DFT results

[r2SCAN+rVV10] Li₂YbPb [Fm3̄m]: net magnetization = 0.00 μ_B/atom
[hybrid DFT (HSE06)] KSc₂InTe₄ [P2/m]: theoretical minimum direct energy gap = 0.87 eV
[DFT (r2SCAN)] Th(SO₄)(TeO₃) [P2₁/c], gap: HSE06, wavelength: 589, thickness: 500: theoretical Kane energy parameter of the lowest vertical band-to-band transition = 0.57 eV
[DFT (r2SCAN)] LuScFe3Co [P63mc]: net magnetization = 1.17 μ_B/atom
[DFT (r2SCAN)] NaLiMg₂F₆ [Immm]: formation energy = -3.51 eV/atom
[r2SCAN+U] CoB2O4 [Imm2]: net magnetization = 0.00 μ_B/atom
[DFT-PBE] ZrO2 [I4/mmm]: formation energy = -3.29 eV/atom; vs expt.: ZrO2 (monoclinic, P21/c): formation enthalpy -261.5 kcal/mol (298 K)
[DFT (r2SCAN)] Cu₂IrO₃ [C2/m]: V/N = 11.8 Å^3/atom